Simulation summary

Compound; Space group; System; Functional; Remark; Result
Zr5NbBC4; C2/m; -; r2SCAN+SOC; -; density of states N(E) averaged over approximately E_F ± 0.4 eV 0.306 states/eV per atom
Cu3MgO4; Cmmm; -; LDA; -; "density of states N(E) averaged over approximately E_F ± 0.4 eV 0.424 states/eV per atom; spin polarization around the Fermi energy -16.91 %; largest local magnetic moment (spin contribution) 0.568 μB"
Ba2Fe2LiN3; C2/c; C dopant on a N site (CN) (6-fold site), site fraction 1/12; GGA-PBEsol; -; "density of states N(E) averaged over approximately E_F ± 0.4 eV 0.462 states/eV per atom; total magnetic moment per cell 0.002 μB; largest local magnetic moment (spin contribution) 1.613 μB"
Co8NbTi3; Cm; Ag dopant on a Ti site (AgTi) (next to 12 Co and 4 Ti), site fraction 1/9; HISS; -; density of states N(E) averaged over approximately E_F ± 0.4 eV 0.791 states/eV per atom
Bi3Ni; Pnma; -; HISS; -; density of states N(E) averaged over approximately E_F ± 0.4 eV 0.384 states/eV per atom
MoSiZr; Pnma; -; optB88-vdW; -; density of states N(E) averaged over approximately E_F ± 0.4 eV 0.482 states/eV per atom
Al6Cu2NiPt; Cm; Ir dopant on a Pt site (IrPt), site fraction 1/4; r2SCAN+rVV10; -; density of states N(E) averaged over approximately E_F ± 0.4 eV 0.210 states/eV per atom
As2CdGe; Cm; -; optB88-vdW; -; density of states N(E) averaged over approximately E_F ± 0.4 eV 0.276 states/eV per atom
Ag8Cu; P-3m1; -; r²SCAN; -; density of states N(E) averaged over approximately E_F ± 0.4 eV 0.251 states/eV per atom
Mn2W; Fd-3m; -; r²SCAN; -; density of states N(E) averaged over approximately E_F ± 0.4 eV 1.198 states/eV per atom
Au2IrSc; P4/mmm; La dopant on a Sc site (LaSc), site fraction 1/8; HSE; -; density of states N(E) averaged over approximately E_F ± 0.4 eV 0.141 states/eV per atom
Ta4V2C3; P3m1; neutral O interstitial, 36-atom cell; HSE; -; density of states N(E) averaged over approximately E_F ± 0.4 eV 0.331 states/eV per atom
Ag3Sc4Zr; P4/mmm; Au dopant on an Ag site (AuAg) (14-fold site), site fraction 1/12; HSE; -; density of states N(E) averaged over approximately E_F ± 0.4 eV 0.753 states/eV per atom
AsCuOPd; P4/nmm; neutral As-on-Cu antisite defect (AsCu), 32-atom supercell; r²SCAN; -; density of states N(E) averaged over approximately E_F ± 0.4 eV 0.560 states/eV per atom
AgAlHfPd; F-43m; Ge dopant on an Al site (GeAl), site fraction 1/8; HSEsol; -; density of states N(E) averaged over approximately E_F ± 0.4 eV 0.275 states/eV per atom
Ta3Cr5N4; P4mm; neutral N vacancy (site 1 of 4), 48-atom cell; GGA-PBEsol; doubtful; "density of states N(E) averaged over approximately E_F ± 0.4 eV 0.457 states/eV per atom; spin polarization around the Fermi energy 6.14 %; total magnetic moment per cell 7.276 μB; largest local magnetic moment (spin contribution) 1.989 μB"
N2ScZr; P4/mmm; W dopant on a Sc site (WSc), W doping level: 10%; r2SCAN+SOC; -; density of states N(E) averaged over approximately E_F ± 0.4 eV 0.245 states/eV per atom
PdTe; R3m; -; HSE; -; density of states N(E) averaged over approximately E_F ± 0.4 eV 0.360 states/eV per atom
Al3Cu2; P-3m1; Hf dopant on a Cu site (HfCu), site fraction 1/12; r²SCAN; -; density of states N(E) averaged over approximately E_F ± 0.4 eV 0.270 states/eV per atom
ordered Sn0.125Ge0.875; C2/m; neutral Ge monovacancy (VGe) (site 1 of 5), 32-atom supercell; HISS; -; density of states N(E) averaged over approximately E_F ± 0.4 eV 0.130 states/eV per atom
β-LiSn; -; -; HSEsol; -; density of states N(E) averaged over approximately E_F ± 0.4 eV 0.222 states/eV per atom
Co2SnU2; P4/mbm; -; r2SCAN+SOC; doubtful; "density of states N(E) averaged over approximately E_F ± 0.4 eV 1.308 states/eV per atom; largest local magnetic moment (spin contribution) 1.584 μB; maximum on-site orbital magnetic moment (absolute value) 0.928 μB"
ZrTiTe4; P2/m; In substituting for Ti, 1 in 4; r2SCAN+rVV10; -; density of states N(E) averaged over approximately E_F ± 0.4 eV 0.318 states/eV per atom
spinel Mg2O4V; -; -; LDA; -; "density of states N(E) averaged over approximately E_F ± 0.4 eV 0.378 states/eV per atom; spin polarization around the Fermi energy 97.53 %; largest local magnetic moment (spin contribution) 0.921 μB"
Mo2Se8TaW; P-6m2; Hf dopant on a Mo site (HfMo), site fraction 1/6; rev-vdW-DF2; -; density of states N(E) averaged over approximately E_F ± 0.4 eV 0.369 states/eV per atom
GaIr7; Fm-3m; -; HSE; -; "density of states N(E) averaged over approximately E_F ± 0.4 eV 0.541 states/eV per atom; shear modulus (VRH average) 214.9 GPa; isotropic Young's modulus in the Voigt–Reuss–Hill (VRH) scheme 537.7 GPa; elastic tensor component C11 568.1 GPa; elastic tensor component C12 255.1 GPa; elastic tensor component C44 265.8 GPa"
La2Ir3PdAl4; P-4m2; neutral Pd-on-La antisite, 40-atom cell; GGA-PBEsol; -; density of states N(E) averaged over approximately E_F ± 0.4 eV 0.551 states/eV per atom
Ba2CuF2O2; I4/mmm; -; HSE03; -; density of states N(E) averaged over approximately E_F ± 0.4 eV 0.096 states/eV per atom
ordered Hf1.5Zr0.5Co; Pmc21; Ni dopant on a Co site (NiCo) (next to 5 Hf and 2 Zr), site fraction 1/8; optB88-vdW; -; density of states N(E) averaged over approximately E_F ± 0.4 eV 0.770 states/eV per atom
AlNbRu2; Fm-3m; -; TASK; -; density of states N(E) averaged over approximately E_F ± 0.4 eV 0.062 states/eV per atom
O9ScSr3Ti2; P-3m1; neutral Sr monovacancy (VSr) (site 1 of 2), 30-atom supercell; r2SCAN+SOC; -; density of states N(E) averaged over approximately E_F ± 0.4 eV 0.588 states/eV per atom
Sb3Se4; -; neutral Sb monovacancy (VSb) (site 1 of 2) in a sheet, 28-atom supercell; GGA-PBEsol; -; density of states N(E) averaged over approximately E_F ± 0.4 eV 0.184 states/eV per atom